First-principles data

transition-state theory on rev-vdW-DF2//r2SCAN+rVV10 run on amorphous HfO2 with 6.7 OH per nm², reaction O-H* + HfCp2Me2 → O-Hf(C5H5)2Me* + CH4 (HfCp2Me2 = bis(cyclopentadienyl)dimethylhafnium) at a full inhibitor layer of aniline (bound by aniline + OH* → C6H6N* + H2O; 4.2 per nm²), 1.19 nm² cell, gas at 10 Pa (remark: not checked against measurements; from a constrained structure, not a true saddle; one patch of a glass that a learned potential made; with estimated vibrations) finished: log10 of the rate constant of the reaction from the adsorbed state in s⁻¹ (250 °C) = -46.5
PBE0-D3(BJ)//ωB97X-D3(BJ) run on the gas-phase dissociative ionization e⁻ + Ge(CH2Ph)Cl3 → Ge(CH2Ph)Cl2⁺ + Cl + 2 e⁻ (remark: not checked against measurements) finished: thermochemical threshold energy at 0 K = 11.20 eV
B2GP-PLYP-D3(BJ)//ωB97X-D3(BJ) run on gas-phase DEA channel TiCl(OH)2 + e⁻ → TiCl(OH)⁻ + OH (remark: not checked against measurements; spin-contaminated) finished: thermochemical threshold energy at 0 K = 4.32 eV
r2SCAN run on ZrO2, tetragonal, S.G. P42/nmc, 12.5% of cation sites occupied by Ti, in-plane lattice fixed to the polar phase's (001) plane at 0% biaxial strain, most stable orientation of this phase, one Zr28Ti4O64 special quasirandom structure (remark: the same calculation in r2SCAN+rVV10 missed its lab check; the tetragonal cell is distorted, and is tetragonal only on average; linear only in small fields) finished: mean static permittivity (at fixed strain) = 43.8, static permittivity normal to the film (at fixed strain, with its fourfold axis in the film's plane) = 58.4, lowest principal static permittivity (at fixed strain) = 18.9, middle principal static permittivity (at fixed strain) = 51.4, highest principal static permittivity (at fixed strain) = 61.0
HSE06 on r2SCAN geometries run on amorphous In-Ga-Zn-O (In:Ga:Zn = 1:3:2), Ga atom (bonded to 4 O; 3.69 Å from the defect) at interstitial H (charge -1; as H on metal; nearest metals Zn at 1.6 Å, In at 2.1 Å, Ga at 2.4 Å, Ga at 3.1 Å and Ga at 3.2 Å) (remark: such values missed their lab check; a learned potential made the glass; usually not the lowest form at this charge; includes a lasting rearrangement of the glass) finished: quadrupole coupling C_Q of ⁷¹Ga = -16.2 MHz
r2SCAN run on cubic NiSi2 (#225), vacant nickel site (remark: this method missed its lab check on diffusion in compounds; which defect holds an off-stoichiometry is unsure) finished: activation energy of diffusion, formation plus migration (stoichiometric crystal at 300 °C) = 2.86 eV
PBEsol run on a single Ir adatom on Ta(110) (remark: the same calculation in r2SCAN+rVV10 missed its lab check on barriers) finished: hopping diffusion barrier in the easiest direction = 0.785 eV
r2SCAN+rVV10 run on 180° ferroelectric domain wall lying in the (10-10) plane of wurtzite Ga0.583Y0.417N, IDB* zigzag inversion boundary, a single random decoration of 216 lattice sites finished: lattice constant a (of a single domain) = 3.461 Å, lattice constant c (of a single domain) = 5.287 Å
binary-encounter-Bethe (BEB) theory on Hartree-Fock orbitals with an ωB97M-V threshold run on gaseous GaCl3(AsH3), name: (arsine)trichlorogallium (remark: not checked against measurements) finished: electron-impact ionization rate coefficient (Maxwellian electrons, kT = 2 eV) = 2.7e-16 m³/s, electron-impact ionization rate coefficient (Maxwellian electrons, kT = 3 eV) = 2.7e-15 m³/s, electron-impact ionization rate coefficient (Maxwellian electrons, kT = 5 eV) = 2e-14 m³/s, electron-impact ionization rate coefficient (Maxwellian electrons, kT = 10 eV) = 1.1e-13 m³/s
r2SCAN run on fluorine at the coincidence-lattice interface of molybdenum (110) with the titanium-terminated (111) face of TiN, areal solute density 1/0.98 nm⁻², commensurate 14:13 surface cells, θ = 0.8°, ε(TiN) = 0.2%, -2.7% (remark: not checked against measurements; an idealized interface, with no sites tried inside the TiN) finished: free-surface segregation energy from a substitutional site in bulk Mo (negative if bound) (solute on the TiN fracture surface) = -6.55 eV
CCSD(T)//PBE0-D3(BJ) run on gas-phase reaction CH3N(CH3)CH2CH2NCH2 → HN(CH3)2 + CH2CHNCH2 (remark: the same calculation in ωB97M-V missed its lab check on main-group barriers) finished: activation enthalpy at 298 K (one step) = 230.2 kJ/mol
r2SCAN run on α-Al2O3, platinum interstitial, lowest formation energy configuration for each q (remark: not checked against measurements) finished: relaxation volume (charge 0) = 25.3 Å³, slope of the formation energy with tensile biaxial strain in the (001) plane (charge 0) = -512 meV/%, slope of the formation energy with tensile strain under uniaxial stress along [100] (charge 0, minimum over orientations) = -195 meV/%, slope of the formation energy with tensile strain under uniaxial stress along [100] (charge 0, maximum over orientations) = -172 meV/%
r2SCAN-D4//ωB97X-D3(BJ) run on gas-phase protolysis Ir(acac)(cod) + HI → Ir(cod)I + Hacac, Hacac: acetylacetone (enol), acac: acetylacetonate, cod: 1,5-cyclooctadiene (remark: the same calculation in ωB97M-V missed its lab check on activation energies; the saddle lies below the separated products) finished: activation enthalpy at 298 K (from separated reactants, singlet path) = 16.0 kJ/mol
r2SCAN run on amorphous In-Ga mixed oxide with a molar In-to-Ga ratio of 3:1, Ga atom (neighbours O at 1.84, 1.85 and 1.89 Å; H at 1.59 Å; nearest metal In at 2.99 Å; 1.59 Å from the defect) at an O vacancy holding one H (charge +1; as H on metal; the missing O was bonded to 3 In and 1 Ga; nearest metals Ga at 1.8 Å, In at 2.3 Å, In at 2.4 Å, In at 2.8 Å and In at 3.7 Å) (remark: such values missed their lab check; a learned potential made the glass) finished: quadrupole coupling C_Q of ⁷¹Ga = 21.8 MHz, field-gradient asymmetry η = 0.79
r2SCAN+rVV10 run on W-site In in free-standing 2H-WS2 single layer (remark: such values missed their lab check) finished: transition level above valence band (-1/-2) = 2.12 eV, transition level below conduction band (-1/-2) = -0.15 eV, transition level relative to the vacuum level (-1/-2) = -3.83 eV
ωB97M-V//ωB97X-D3(BJ) run on gas-phase dissociative ionization e⁻ + SnMe2(OMe)2 → SnMe(OMe)2⁺ + CH3 + 2 e⁻ (remark: not checked against measurements) finished: thermochemical threshold energy at 0 K = 9.92 eV
r2SCAN run on anatase TiO2 (#141), hydrogen–hydrogen defect pair (H_i–H_i), charge +2, C2h symmetry, atom: one of the defect's two H, with 1 O as neighbours finished: on-site force constant (stiffest axis, with all other atoms held) = 44.7 eV/Å², on-site force constant (middle axis, with all other atoms held) = 3.02 eV/Å², on-site force constant (softest axis, with all other atoms held) = 2.06 eV/Å², harmonic zero-point energy with H less that with D = 90 meV
spin-polarized r2SCAN+rVV10 on geometries relaxed without spin run on shorted capacitor of polar (Pca21) Hf0.5Zr0.5O2 (001) on Ti-ended TiN(111) and under W(110), 8 cation planes thick, ordered alloy, rock-salt TiN and bcc W strained to fit the film, abrupt single-domain model, polarization counted from cubic fluorite, at the bottom electrode (remark: the same calculation in r2SCAN+rVV10 missed its lab check; includes any change in the interface's bonding) finished: change in the electron barrier on polarization switching (pointing away from the electrode minus toward it) = 0.69 eV
PBEsol on HSE06 geometries run on Si, gold–nitrogen defect pair (Au_Si–N_Si), charge 0, spin 1, about C3v symmetry, nucleus: Si with 3 Si at 2.34 Å and 1 Au at 2.41 Å, 2.41 Å from the atom with the most spin, mean of 3 alike (remark: the ground state is unsure; the isotropic part lacks core polarization) finished: isotropic ²⁹Si hyperfine coupling a = -37.2 MHz, axial ²⁹Si hyperfine coupling b (A∥ = a + 2b) = -11.9 MHz
rev-vdW-DF2 run on Cl/Pt(111) adlayer system with atomic Cl, 1.29 nm² surface supercell (remark: the surface itself rearranges; lies above a mixture of thinner and denser layers in rev-vdW-DF2) finished: mean formation energy per adsorbate (12.4 per nm², against Cl2(g)) = -0.69 eV
scalar-relativistic r2SCAN run on Pd + Pd system (two neutral atoms in free space), lowest-lying electronic state obtained finished: energy of the next electron configuration found above the lowest (1 Å apart) = 0.45 eV, energy of the next electron configuration found above the lowest (1.1 Å apart) = 0.68 eV, energy of the next electron configuration found above the lowest (1.2 Å apart) = 0.66 eV, energy of the next electron configuration found above the lowest (1.3 Å apart) = 0.51 eV, energy of the next electron configuration found above the lowest (1.4 Å apart) = 0.02 eV, energy of the next electron configuration found above the lowest (1.5 Å apart) = 0.24 eV
RPBE//rev-vdW-DF2 run on NbBr2 adsorbed on Si-terminated NbSi2(10-12) (remark: the same calculation in rev-vdW-DF2 missed its lab check; the surface itself rearranges) finished: formation energy (against Nb(s), HBr(g) and H2(g)) = -2.56 eV
r2SCAN run on cubic RuAl (#221), solute Ti atoms, chemical-potential range limited by precipitation of the pure elements or by vacancies forming spontaneously, without other compounds as competing phases (remark: this method missed its lab check; this route is in doubt) finished: equilibrium activation energy of diffusion by Ru vacancies, from its most stable site (Ru-rich) = 5.70 eV, equilibrium activation energy of diffusion by Al vacancies, from its most stable site (Ru-rich) = 5.88 eV, equilibrium activation energy of diffusion by Ru vacancies, from its most stable site (Al-rich) = 2.23 eV, equilibrium activation energy of diffusion by Al vacancies, from its most stable site (Al-rich) = 8.10 eV
ωB97X-D3(BJ) run on the transition state of the gas-phase ligand exchange ScCp3 + Al(CH3)3 → Sc(CH3)Cp2 + Al(CH3)2Cp, singlet path, step 1 of 2 finished: Al-C distance (bond that the reaction forms) = 2.66 Å, Al-C Mayer bond order (bond that the reaction forms) = 0.23
ωB97M-V/SMD//B3LYP-D4 run on aqueous reaction of water with the TiO2 model cluster Ti(OH)2F-OTi(OH)3 that breaks the Ti–O bond, +3 explicit H2O, pure H2O, hydrolysis (remark: this method missed its lab check; includes the metal's uptake of water; the metal may hold too few waters; forms with a further bridge, which can be much lower, were left out) finished: electronic energy of the reactant complex relative to the separated reactants = -69.8 kJ/mol, electronic energy of the transition state relative to the separated reactants (Ti-O breaks) = -24.6 kJ/mol, electronic energy of the product complex relative to the separated reactants = -27.6 kJ/mol
DD-PBE0 on HSE06 geometries run on beta-Ga2O3 (#12), cobalt-for-gallium substitution, charge -1, spin 3/2, on the Ga site with 6 O at a mean 2.00 Å, about Cs symmetry, nucleus: Ga with 4 O at 1.84 Å, 3.26 Å from the atom with the most spin finished: quadrupole coupling eQVzz/h of ⁶⁹Ga = -19.8 MHz, net spin on the atom (in its Voronoi cell) = 0.001 electrons
ωB97M-V//ωB97X-D3(BJ) run on gas-phase dissociative attachment (e + BF(NH2) → NH2⁻ + BF) (remark: not checked against measurements) finished: thermochemical threshold energy at 0 K = 2.60 eV
RPBE on PBEsol geometries run on cubic Ir (#225), Ir-site Ag impurity at the edge dislocation (b = 1/2⟨110⟩), dislocation with b = 1/2⟨110⟩ lying along ⟨112⟩ in the (111) slip plane, defect–image distance 9.4 Å along the line (remark: the same calculation in r2SCAN missed its lab check in other metals) finished: binding energy to the dislocation (positive if they attract) = 0.92 eV
HSE06-D3(BJ)//r2SCAN+rVV10 run on amorphous Ta2O5 film surface with an areal OH density of 4.7/nm², reaction [C6H6N]* + MoCl5 → Cl* + [C6H6N]MoCl4* at a full inhibitor layer of aniline (bound by aniline + OH* → C6H6N* + H2O; 3.9 per nm²), 1.27 nm² surface unit cell (remark: not checked against measurements; in the adsorbed product the ligand only bridges to the surface; one patch of a glass that a learned potential made; the slab has a lower form) finished: reaction energy (from the separated reactants to the adsorbed products) = -0.90 eV
HSE06+rVV10 on r2SCAN+rVV10 geometries run on In adatom on a free-standing GaS monolayer containing a single top-layer S vacancy (remark: the same calculation in r2SCAN+rVV10 missed its lab check) finished: binding energy (at its deepest site, against the free atom, positive if bound) = 1.92 eV, energy relative to the free atom (at the transition state for passing through) = 0.84 eV, energy relative to an adatom on the pristine sheet (at its deepest site) = -1.08 eV, energy relative to an adatom on the pristine sheet (at the transition state for passing through) = 1.67 eV
HSE06 on r2SCAN geometries run on amorphous In-Ga mixed oxide with a molar In-to-Ga ratio of 2:1, In atom (bonded to 6 O; 3.83 Å from the defect) at interstitial H (charge -1; as H on metal; nearest metals Ga at 1.8 Å, In at 1.8 Å, In at 2.9 Å, Ga at 3.0 Å and Ga at 3.3 Å) (remark: such values missed their lab check, which had only other elements; a learned potential made the glass; usually not the lowest form at this charge) finished: quadrupole coupling C_Q of ¹¹⁵In = 108 MHz
transition-state theory on r2SCAN+rVV10 run on bare W(110), reaction HfCl4 → HfCl3* + Cl* at a full inhibitor layer of methanethiol (bound by MeSH → CH3S* + ½ H2; 8.1 per nm²), 1.48 nm² cell, gas at 10 Pa (remark: not checked against measurements; a product has no bond to the surface, and might desorb; other bonds change too; the inhibitors move aside, over an unknown barrier; the product can fall back, so it assumes a further step that takes 1 s; with estimated vibrations) finished: log10 of the net rate per site in s⁻¹, ignoring competing reactions (150 °C) = -3.8, log10 of the net rate per site in s⁻¹, ignoring competing reactions (250 °C) = -5.8, log10 of the net rate per site in s⁻¹, ignoring competing reactions (350 °C) = -7.1